Computed values

aminated (001) surface of monoclinic HfO$_{2}$ with 3.8 bridging NH$_{2}$ and 3.8 bridging OH groups per nm², C atom (in C7H5CoO2; bonded to O and Co) of reacted CoCp(CO)2 (turned into C7H7CoNO2 (with NH2 from the slab, on Hf)), adsorbed at an areal density of 0.95/nm²
functional: r2SCAN+rVV10
remark: the surface is metastable, as it has a lower form; other products may be lower
internuclear distance of the carbon-oxygen bond: 1.18 Å
internuclear distance of the carbon-cobalt bond: 1.67 Å
vertical distance above the highest heavy atom of the adsorbate-free surface: 1.5 Å